{"compound": "hexagonal Ca3SeC3(11-20) slab", "space_group": "No. 187", "system": "film thickness 4.0 Å", "method": "r2SCAN+D3(BJ)-ATM", "electron affinity [eV]": 1.85}
{"compound": "tetragonal AgCaAsO4(100) slab", "space_group": "No. 82", "system": "film thickness 5.6 Å", "method": "DFT (PBEsol)", "electron affinity [eV]": 3.73}
{"compound": "KTlO2", "space_group": "R-3m", "system": "(11-20) surface, 5.2 Å film", "method": "DFT (LDA)", "electron affinity [eV]": 3.37}
{"compound": "orthorhombic EuLiO2(100) slab", "space_group": "No. 62", "system": "film thickness 11.3 Å", "method": "DFT (r2SCAN)", "electron affinity [eV]": 4.36}
{"compound": "monoclinic YO2(010) slab", "space_group": "No. 12", "system": "film thickness 9.3 Å", "method": "hybrid DFT (HSE06)", "electron affinity [eV]": 1.05}
{"compound": "tetragonal Zn2GeTe4(101) slab", "space_group": "No. 121", "system": "film thickness 5.3 Å", "method": "hybrid DFT (HSE06)", "electron affinity [eV]": 3.70}
{"compound": "Li2CaI4", "space_group": "C2/m", "system": "(110) surface, 8.6 Å film", "method": "DFT (r2SCAN)", "electron affinity [eV]": 2.34}
{"compound": "rhombohedral Zr2HfS3Se3", "space_group": "No. 146", "system": "2D sheet, 2 layers thick", "method": "HSE06+D3", "remark": "doubtful", "electron affinity [eV]": 5.06}
{"compound": "orthorhombic VIn2O5(001) slab", "space_group": "No. 63", "system": "film thickness 10.3 Å", "method": "hybrid DFT (HSE06)", "electron affinity [eV]": 4.18}
{"compound": "tetragonal Al2BaS4(100) slab", "space_group": "No. 97", "system": "film thickness 11.5 Å", "method": "hybrid DFT (HSE06)", "electron affinity [eV]": 2.41}
{"compound": "cubic Mg2Ge(110) slab", "system": "film thickness 9.0 Å", "method": "DFT (PBEsol)", "electron affinity [eV]": 3.62}
{"compound": "orthorhombic CsO4I", "space_group": "Pnma", "system": "(001) surface, 21.6 Å film", "method": "r2SCAN+rVV10", "electron affinity [eV]": 4.29}